compound	symmetry	system	theory	remark	result
Sn2SiGeO8	P1	-	DFT-LDA	-	mean atomic volume 13.2 Å³/atom
NiCoGeSi	P21, no. 4	(100) slab, 4.6 Å film	WC	doubtful: it includes the strain energy of another functional's geometry	surface energy per unit area 1.21 J m-2
rock-salt CsCl	Fm-3m	(110) surface, 9.7 Å film	PET-MAD-S 1.6 (machine-learned potential)	-	surface energy per unit area 0.23 J m-2
wurtzite InSb	P63mc	(11-20) surface, 4.6 Å film	DFT (PBEsol)	-	surface energy per unit area 0.36 J m-2